{"compound": "H-covered Mo(100) at a coverage of 10.1 H atoms/nm², starting from the clean surface", "system": "reaction H(g) → H(surface), periodic surface cell, 0.79 nm² in area", "method": "rev-vdW-DF2//r2SCAN+rVV10", "remark": "r2SCAN+rVV10 missed its lab check; r2SCAN+rVV10's magnetism here may be an artefact", "mean energy of reaction for building up this coverage from zero [eV]": -3.06}
{"compound": "first transition state in the aqueous cleavage of the Si-Si bond of SiF3-SiH2CH3 (a cluster model of carbon-doped silicon) by HF2⁻", "system": "3 further explicit waters, etchant at 1 mol/L, associative path; at this point: Si-F forms", "method": "ωB97M-V/SMD//B3LYP-D4", "Si-Si Wiberg bond order (bond to the leaving group)": 0.91, "IAO charge on the central Si atom [e]": 1.64, "q_IAO(leaving Si) [e]": 0.59, "Wiberg index of the developing Si···F bond": 0.17}
{"compound": "amorphous Ga-Zn oxide (Ga:Zn = 1:1)", "system": "11 O atoms (those within 4 Å of the defect) at interstitial H (charge -1; as H on metal; nearest metals Zn at 1.6 Å, Ga at 1.8 Å, Zn at 2.4 Å, Ga at 3.0 Å and Zn at 3.1 Å)", "method": "DFT (r2SCAN)", "remark": "not checked against measurements; a learned potential made the glass; usually not the lowest form at this charge; without the cell's charged background, about 0.2 eV higher per unit of positive charge", "mean O 1s ΔBE (initial state, same atoms, defective minus defect-free) [eV]": -0.27}
{"compound": "RuSi", "space_group": "Pm-3m", "system": "Cd migration by the vacancy mechanism, on Ru's site, paired with a vacancy of Ru", "method": "optB86b-vdW on r2SCAN geometries", "remark": "not checked against measurements; may not be converged with the cell's size", "solute–vacancy binding energy (positive = attractive) [eV]": 0.29}
{"compound": "lone Cu atom adsorbed on Au(111) with both in-plane lattice constants expanded by 1.5%", "method": "r2SCAN+rVV10", "remark": "this method missed its lab check on metal adatoms", "adsorption energy relative to the free atom (negative = bound) [eV]": -3.147}
{"compound": "B1 magnesium monoxide", "system": "complex of interstitial hydrogen and titanium on the magnesium site, charge +1, atom: Ti with 1 H at 1.56 Å and 6 O at 2.08 to 2.10 Å, part of the defect", "method": "HSE06 ΔSCF on r2SCAN geometries", "remark": "such values missed their lab check, which had only other elements", "Ti 2p BE shift referenced to the titanium-on-magnesium defect with charge +2 [eV]": -2.35}
{"compound": "amorphous Ga-Zn oxide (Ga:Zn = 2:1)", "system": "Zn atom (bonded to 3 O; to 4 O without the defect; 2.69 Å from the defect) at an O vacancy (charge 0; the missing O was bonded to 2 Ga and 1 Zn; nearest metals Ga at 1.2 Å, Ga at 1.5 Å, Zn at 2.7 Å, Ga at 3.5 Å and Zn at 3.6 Å)", "method": "LAK on r2SCAN geometries", "remark": "such values missed their lab check; a learned potential made the glass; includes a lasting rearrangement of the glass", "C_Q(⁶⁷Zn) [MHz]": 50.5}
{"compound": "gas-phase ligand exchange Sn(N(CH3)2)4 + Zn(C2H5)2 → Sn(N(CH3)2)3(C2H5) + Zn(N(CH3)2)(C2H5)", "method": "transition-state theory with Eckart tunneling on PBE0-D3(BJ)//ωB97X-D3(BJ)", "remark": "not checked against measurements; overstated, as the saddle lies below the reactants", "decadic logarithm of the reaction rate constant in cm³ per molecule per second at 100 °C in the high-pressure limit": -15.9, "decadic logarithm of the reaction rate constant in cm³ per molecule per second at 200 °C in the high-pressure limit": -16.0, "decadic logarithm of the reaction rate constant in cm³ per molecule per second at 300 °C in the high-pressure limit": -16.0, "decadic logarithm of the reaction rate constant in cm³ per molecule per second at 400 °C in the high-pressure limit": -16.0}
{"compound": "Ru adatom on monolayer WS₂, biaxial tensile strain ε = 3%, single-adatom limit", "method": "r2SCAN+rVV10", "remark": "this method missed its lab check on metal adatoms", "adsorption energy relative to the free atom (negative = bound) [eV]": -2.691}
{"compound": "h-BN", "space_group": "P63/mmc", "system": "C on B's site next to a vacancy of B, at the measured lattice, charge 0, spin 1, about Cs symmetry, nucleus: N with 3 B at 1.44 to 1.46 Å, 2.39 Å from the atom with the most spin", "method": "DD-PBE0 on HSE06 geometries", "remark": "not fully relaxed", "isotropic hyperfine parameter A_iso of ¹⁴N [MHz]": 6.80, "dipolar hyperfine coupling T of ¹⁴N (A∥ = A_iso + 2T) [MHz]": 1.26, "Voronoi spin population of the atom [electrons]": 0.039}
{"compound": "V_O near the HfO₂/Ge(001) interface", "system": "in amorphous HfO₂, 2.4 Å from interface 1 (HfO₂ on the top Ge(001) surface), site bonded to 3 Hf", "method": "DFT (r2SCAN)", "remark": "one site in one model; shallow levels aren't counted; a lower structure may be missing", "stable charge state throughout the Ge band gap [e]": 2}
{"compound": "adsorbate-free Si(001)-2×1 with SB steps in the rebonded configuration", "system": "reaction SbH3(g) → SbH2* + H* (dissociative adsorption) at the two atoms of the upper terrace's last dimer (bare Si and bare Si), slab model with a 4.73 nm² lateral cell", "method": "r2SCAN+rVV10", "remark": "the steps were kept buckled, though a level form with spins is lower in some methods", "Sb–Si distance for the bond formed in the reaction, in the product [angstrom]": 2.60, "H–Si distance for the bond formed in the reaction, in the product [angstrom]": 1.49}
{"compound": "short-circuited TiB₂(0001)/Pca2_1-ZrO₂(001)/TiB₂(0001) heterostructure with each electrode terminated by its Ti plane", "system": "monodomain film of 8 cation layers, abrupt interfaces, TiB₂ in the AlB₂ structure strained to match it, cubic fluorite as the nonpolar reference, layer 1 at the tail of the polarization vector", "method": "r2SCAN+rVV10", "remark": "not checked against measurements; the film became distorted at an interface", "plane-resolved DOS at E = EF in cation plane no. 7 [per eV per cation]": 0.096, "plane-resolved DOS at E = EF in cation plane no. 8 [per eV per cation]": 0.32}
{"compound": "the reaction AlI3* → AlI2* + I* on Al-terminated Al3Ta(110) precovered with 7.2 Br per nm²", "system": "1.4 nm² cell", "method": "RPBE//rev-vdW-DF2", "remark": "the layer has a lower arrangement that the search missed; the surface itself rearranges; counts from the reactant's rearranged layer; may include a further rebuilding of the surface; any barrier to entering the layer is left out", "saddle-point energy with respect to the gaseous reactant [eV]": 0.85}
{"compound": "amorphous ternary oxide containing gallium and zinc in a mole ratio of 1 to 2", "system": "Ga atom (neighbours O at 1.80, 1.87, 1.89 and 1.89 Å; nearest metal Zn at 2.96 Å; 3.85 Å from the defect) at interstitial H (charge +1; as a hydroxyl; nearest metals Zn at 2.4 Å, Zn at 2.5 Å, Ga at 2.6 Å, Zn at 2.7 Å and Ga at 3.4 Å)", "method": "LAK ΔSCF on r2SCAN geometries", "remark": "not checked against measurements; a learned potential made the glass; includes a lasting rearrangement of the glass; without the cell's charged background, about 0.2 eV higher per unit of positive charge", "Ga 2p core-level shift (CLS) from the mean Ga binding energy in the pristine film [eV]": -0.04}
{"compound": "charge-compensated Y-doped tetragonal HfO₂ (P42/nmc) with Y on 12.5% of cation sites and vacancies on 3.12% of O sites", "system": "-2% biaxial strain relative to the polar phase's (111) plane, lowest-energy orientation for this phase, one Hf₂₈Y₄O₆₂ SQS cell", "method": "DFT (r2SCAN)", "remark": "the same calculation in r2SCAN+rVV10 missed its lab check; the tetragonal cell is distorted, and is tetragonal only on average", "relative energy with respect to the ferroelectric Pca2_1 film [meV per formula unit]": -13.7}
{"compound": "gaseous InF3(CO)", "system": "name: carbonyltrifluoroindium", "method": "r2SCAN-D4//ωB97X-D3(BJ)", "remark": "not checked against measurements", "adiabatic electron affinity (AEA) with the anion as a loose complex of fragments [eV]": 2.20, "vertical electron detachment energy of the weakly bound anionic fragment complex [eV]": 3.65}
{"compound": "hexagonal molybdenum monophosphide", "space_group": "P6̄m2", "system": "brittle cleavage parallel to the (112̄0) crystallographic plane, WC-type phase, cut through a 1.62 Å interlayer gap, Mo and P atoms in the outermost plane of each half", "method": "DFT (r2SCAN)", "remark": "r2SCAN probably overstates the clean faces' magnetism", "rigid decohesion energy at an opening of 0.15 Å [J/m^2]": 0.167, "rigid decohesion energy at an opening of 0.3 Å [J/m^2]": 0.578, "rigid decohesion energy at an opening of 0.45 Å [J/m^2]": 1.123, "rigid decohesion energy at an opening of 0.6 Å [J/m^2]": 1.724, "rigid decohesion energy at an opening of 0.8 Å [J/m^2]": 2.529, "rigid decohesion energy at an opening of 1.05 Å [J/m^2]": 3.443}
{"compound": "vacant O site near the boundary between non-crystalline Al₂O₃ and non-crystalline SiO₂", "system": "2.6 angstroms inside the Al₂O₃ (amorphous) from interface 1", "method": "TASK", "remark": "one site in one model; a metastable level in HSE06; the same calculation in HSE06 missed its lab check", "(+1/0) charge transition level above the VBM of amorphous Al₂O₃ [eV]": 3.44}
{"compound": "elemental ruthenium", "space_group": "P6₃/mmc", "system": "ordered alloy formed by replacing 1 out of every 16 Ru atoms with Ga, P6̄m2 Ru₁₅Ga cell, zero net charge, [0001] tensile loading, transverse and shear stresses relaxed", "method": "DFT (r2SCAN)", "remark": "run without spin, though a magnetic state lies lower at the highest stress", "strain energy at 15% tensile strain [meV/atom]": 287.0, "strain energy at 17.5% tensile strain [meV/atom]": 346.9}
{"compound": "vacant O site near the boundary between non-crystalline HfO₂ and non-crystalline Al₂O₃", "system": "5.0 angstroms inside the Al₂O₃ (amorphous) from interface 1", "method": "DFT (r2SCAN)", "remark": "one site in one model; a metastable level in HSE06; the defect moves or rebonds away from this site; includes a wider rearrangement of the stack; an unsure charge correction; a lower structure may be missing; the same calculation in HSE06 missed its lab check", "(+2/+1) charge transition level above the VBM of amorphous HfO₂ [eV]": 3.83}
{"compound": "beta-trisilicon tetranitride", "system": "interstitial gold, q = +1, defect density 1×10²⁰ cm⁻³, RTA at 300 K, without phonon-carrier scattering", "method": "HSE06 (partly with r2SCAN force constants) + T-matrix and Boltzmann transport", "remark": "the same calculation in r2SCAN missed its lab check on dopants that give free carriers; the defect's scattering is probably a little low; this method makes the pure crystal's conductivity far too high", "phonon frequency at 50% cumulative lattice thermal conductivity [THz]": 6.6, "phonon mean free path at 50% cumulative thermal conductivity [nm]": 100}
{"compound": "ZB gallium monoarsenide", "system": "calcium on the gallium site, charge -1, atom: Ga with 4 As at 2.40 to 2.47 Å, 4.1 Å from the defect", "method": "r2SCAN ΔSCF", "remark": "such values missed their lab check, which had only other elements; one k-point can split like atoms by about 0.3 eV", "Ga 2p binding energy shift with respect to the pristine bulk [eV]": -0.26, "initial-state component of the gallium 2p XPS chemical shift, referenced to the defect-free host [eV]": -0.26, "final-state contribution to the Ga 2p core-level shift relative to the perfect crystal [eV]": 0.00}
{"compound": "transition state of the gas-phase ligand metathesis of WH₃Br₂ with SiH₄ yielding WH₄Br and SiH₃Br", "system": "on the S = 1/2 spin surface", "method": "ωB97X-D3(BJ)", "imaginary-mode wavenumber (magnitude) [1/cm]": 456, "length of the additional W-Si bond between the two reactants [angstrom]": 2.60, "W–Si Mayer BO (additional inter-reactant bond)": 0.60, "length of the additional H-Si bond between the two reactants [angstrom]": 2.09, "H–Si Mayer BO (additional inter-reactant bond)": 0.16, "total Hirshfeld charge of the reactant 1 fragment [e]": 0.00}